## NiTa2 (No. 225)
r²SCAN results
lowest optical phonon at the zone centre (negative if imaginary): 157.1 cm⁻¹

## InGaSSe (P-6m2), +1.5% biaxial strain in the (0001) plane, other dimensions held
PET-OMAD-S+D3(BJ) (machine-learned potential) results
lowest optical phonon at the zone centre (negative if imaginary): 23.37 cm⁻¹

## CsCl-type cobalt monosilicide (No. 221), biaxially strained by +3.6% in the (111) plane
r²SCAN results
lowest optical phonon at the zone centre (negative if imaginary): 211.1 cm⁻¹

## Li2Au (I4/mcm)
PBEsol results
lowest optical phonon at the zone centre (negative if imaginary): 71.89 cm⁻¹

## Sn3SeTe2 (No. 164)
PET-OMAD-S (machine-learned potential) results
lowest optical phonon at the zone centre (negative if imaginary): 28.84 cm⁻¹

## La2TiMnO6 (No. 123)
CHGNet 0.3.0 (machine-learned potential) results
lowest optical phonon at the zone centre (negative if imaginary): -167.1 cm⁻¹

## HfSi5N8 (R-3m)
MACE-MPA-0+D3(BJ) (machine-learned potential) results
lowest optical phonon at the zone centre (negative if imaginary): 120.9 cm⁻¹

## HfZrN2 (No. 123)
PET-MAD-S 1.6 (machine-learned potential) results
lowest optical phonon at the zone centre (negative if imaginary): 147.4 cm⁻¹